Simulation summary

wurtzite zinc oxide (P63mc), Li_i defect, in the q = +1 charge state
functional: PBEsol (partly with r2SCAN force constants) + T-matrix
remark: not checked against measurements; the defect's scattering is probably a little low; a charged defect's resonance can depend on the cell's size
lowest resonant phonon-scattering frequency, sharp or broad, from the scattering phase shifts: 3.9 THz

monoclinic hafnium oxide, W_Hf defect, in the q = +2 charge state
functional: PBEsol (partly with r2SCAN force constants) + T-matrix
remark: not checked against measurements; the defect's scattering is probably a little low; a charged defect's resonance can depend on the cell's size; the change in the bonds probably reaches beyond the atoms calculated; the host's anharmonic force constants fit less well than usual
lowest resonant phonon-scattering frequency, sharp or broad, from the scattering phase shifts: 7.8 THz

magnesium oxide (Fm-3m), Ga_Mg defect, in the q = +1 charge state
functional: r2SCAN + T-matrix
remark: not checked against measurements; the defect's scattering is probably a little low; a charged defect's resonance can depend on the cell's size
lowest resonant phonon-scattering frequency, sharp or broad, from the scattering phase shifts: 6.2 THz

bixbyite In2O3 (Ia-3), Co on In's site, S6-symmetric In site, charge +1, 1 unpaired electron
functional: PBEsol (partly with r2SCAN force constants) + T-matrix
remark: not checked against measurements; the defect's scattering is probably a little low; a charged defect's resonance can depend on the cell's size; leaves out scattering by the defect's spin or reorientation; the change in the bonds probably reaches beyond the atoms calculated; sensitive to a small gap between the defect's levels
lowest resonant phonon-scattering frequency, sharp or broad, from the scattering phase shifts: 3.9 THz

β-silicon carbide, Zr_Si defect, charge state q = 0
functional: HSE06 (partly with r2SCAN force constants) + T-matrix
remark: not checked against measurements; from a small supercell, whose images affect the defect strongly
lowest resonant phonon-scattering frequency, sharp or broad, from the scattering phase shifts: 4.7 THz

carbon (Fd-3m), V_C, in the q = +2 charge state
functional: PBEsol (partly with r2SCAN force constants) + T-matrix
remark: not checked against measurements; from a small supercell, whose images affect the defect strongly; a lower structure may have been missed; this charge state may not be the stable one
lowest resonant phonon-scattering frequency, sharp or broad, from the scattering phase shifts: 18 THz

diamond cubic Si (Fd-3m), Zn on Si's site, neutral, 2 unpaired electrons
functional: PBEsol (partly with r2SCAN force constants) + T-matrix
remark: not checked against measurements; leaves out scattering by the defect's spin or reorientation; rough, as its electronic state depends on the k-points
lowest resonant phonon-scattering frequency, sharp or broad, from the scattering phase shifts: 2.6 THz

alpha-alumina (R-3c), Sn_Al defect, in the q = +1 charge state
functional: HSE06 (partly with r2SCAN force constants) + T-matrix
remark: not checked against measurements; the defect's scattering is probably a little low; a charged defect's resonance can depend on the cell's size
lowest resonant phonon-scattering frequency, sharp or broad, from the scattering phase shifts: 4.9 THz

baddeleyite (zirconia), As_Zr defect, in the q = -1 charge state
functional: PBEsol (partly with r2SCAN force constants) + T-matrix
remark: not checked against measurements; the defect's scattering is probably a little low; a charged defect's resonance can depend on the cell's size; the host's anharmonic force constants fit less well than usual
lowest resonant phonon-scattering frequency, sharp or broad, from the scattering phase shifts: 8.2 THz

zinc-blende GaAs (F-43m), interstitial C, neutral, 2 unpaired electrons
functional: PBEsol (partly with r2SCAN force constants) + T-matrix
remark: not checked against measurements; leaves out scattering by the defect's spin or reorientation; from a small supercell, whose images affect the defect strongly
lowest resonant phonon-scattering frequency, sharp or broad, from the scattering phase shifts: 1.6 THz

zincblende boron arsenide, Mg_B defect, in the q = -1 charge state
functional: PBEsol (partly with r2SCAN force constants) + T-matrix
remark: not checked against measurements
lowest resonant phonon-scattering frequency, sharp or broad, from the scattering phase shifts: 2.9 THz

indium gallium zinc oxide (R3m), As_Zn defect, ordered model, q = +1
functional: r2SCAN + T-matrix
remark: not checked against measurements; the defect's scattering is probably a little low; a charged defect's resonance can depend on the cell's size; the real, disordered material conducts heat much less well
lowest resonant phonon-scattering frequency, sharp or broad, from the scattering phase shifts: 2.1 THz